DFT results

## a-Si₃N₄ with an areal density of 4.3 per nm² for NH₂ and 4.3 per nm² for NH, bis(ethylcyclopentadienyl)ruthenium adsorbed on a full inhibitor layer of methanesulfonic acid (bound by MeSO3H + NH2* → CH3SO3* + NH3; 3.4 per nm²), less one molecule per cell,, A = 1.16 nm², P = 10 Pa
transition-state theory on ωB97M-V//r2SCAN+rVV10 results
remark: not checked against measurements; one patch of a glass that a learned potential made; the slab has a lower form; with estimated vibrations
log10 of the equilibrium fractional coverage by the intact molecule, ignoring reactions (250 °C): -5.3

## two-atom system of uncharged Li and Cr in free space, lowest electronic state obtained, classical binary collision, repulsive part of the potential only, energy in the centre-of-mass frame
scalar-relativistic MP2 results
remark: not checked against measurements; less sure, as one determinant describes the pair poorly
momentum-transfer cross section (at 100 eV): 1.53 Å²
momentum-transfer cross section (at 300 eV): 0.740 Å²
momentum-transfer cross section (at 1000 eV): 0.297 Å²
momentum-transfer cross section (at 3000 eV): 0.109 Å²

## amorphous InGaZnO₄, In atom (with a share of the trapped electrons; neighbours O at 2.12, 2.16, 2.29 and 2.34 Å; nearest metal In at 2.75 Å; 3.36 Å from the defect) at interstitial H (charge -1; as a hydroxyl; nearest metals Zn at 2.4 Å, Ga at 2.4 Å, Zn at 2.5 Å, In at 2.7 Å and In at 2.8 Å)
r2SCAN meta-GGA results
remark: such values missed their lab check, which had only other elements; a learned potential made the glass; metals trap two of the electrons, and in HSE06 such forms are almost never as stable as charge +1
quadrupole coupling C_Q of ¹¹⁵In: -268 MHz
field-gradient asymmetry η: 0.50

## Mo(C₆H₆)₂ on Si-terminated Mo₃Si(110)
rev-vdW-DF2 results
longest Mo-C bond length within the adsorbate: 2.29 Å
C-C bond length within the adsorbate: 1.42 Å

## Y on Hf's site near the interface of monoclinic HfO2(001) on amorphous SiO2, 0.9 Å into the monoclinic HfO₂ layer from interface 2, 7-fold coordinated by O
TASK results
remark: one site in one model; shallow levels aren't counted
stable charge with the Fermi level at the VBM of monoclinic HfO2: 1 e
stable charge with the Fermi level at the CBM of monoclinic HfO2: -1 e

## amorphous InGaZnO_x (In/Ga/Zn molar ratio 3/1/1), Zn atom (bonded to 4 O; 2.78 Å from the defect) (the lower in coupling of 2 such) at an O vacancy holding two H (charge 0; as two H on metals; the missing O was bonded to 1 In and 3 Zn; nearest metals Zn at 1.9 Å, Zn at 2.1 Å, In at 2.1 Å, Zn at 2.8 Å and Zn at 3.3 Å)
r2SCAN meta-GGA results
remark: such values missed their lab check; a learned potential made the glass
quadrupole coupling C_Q of ⁶⁷Zn: -15.6 MHz
field-gradient asymmetry η: 0.26

## amorphous InGaZnO_x (In/Ga/Zn molar ratio 2/1/2), In atom (with a share of the trapped electrons; neighbours O at 2.20, 2.24, 2.24, 2.32 and 2.39 Å; nearest metal Zn at 2.87 Å; 1.86 Å from the defect) at an O vacancy (charge 0; the missing O was bonded to 2 In, 1 Ga and 1 Zn; nearest metals Zn at 1.5 Å, In at 1.9 Å, Ga at 2.5 Å, In at 2.6 Å and Zn at 3.1 Å)
r2SCAN meta-GGA results
remark: such values missed their lab check, which had only other elements; a learned potential made the glass
quadrupole coupling C_Q of ¹¹⁵In: 139 MHz
field-gradient asymmetry η: 0.44

## HfO₂ [No. 137], substitutional nitrogen impurity at the oxygen site
r2SCAN with HSE06 band edges results
remark: a charge may not be stable; the host's gap may be too narrow; this method missed its lab check
transition level above valence band (+4/+3): 1.79 eV
transition level below conduction band (+4/+3): 4.58 eV
transition level above valence band (+3/+2): 1.93 eV
transition level below conduction band (+3/+2): 4.44 eV
transition level above valence band (+2/+1): 2.01 eV
transition level below conduction band (+2/+1): 4.36 eV